LDA gives a (100) slab of In8Al (I4/mmm) (15.2 Å film) a calculated energy gap of 0.0 eV.
GGA-PBEsol predicts that a (100) slab of FePd2Ni5 (I4/mmm) (3.6 Å film) has a calculated energy gap of 0.0 eV.